Simulation summary

Pd7Te4 [P21212] was studied in r2SCAN, where its average Bader charge of Pd equals -0.12 e and its average Bader charge of Te equals 0.21 e.
ZnGa2Al9 [P4/mmm] was studied in r2SCAN (remark: metallic, and in good metals electrons carry most of the heat), where its Pugh's ratio B/G equals 2.64, its longitudinal elastic wave velocity (vl) equals 5.74 km s⁻¹, its transverse sound velocity equals 2.88 km s⁻¹, its mean sound velocity vm equals 3.23 km s⁻¹, its T_Debye equals 382 K and its κ_min equals 1.0 W m⁻¹ K⁻¹.
Within r2SCAN, Zr8Si [I4/mmm] is found to have an incompressibility of 101 GPa.
Within r2SCAN, Pd2TaAl [P4/mmm] is found to have a minimum Pd–Al interatomic distance of 2.60 Å and a minimum Pd–Ta interatomic distance of 2.86 Å.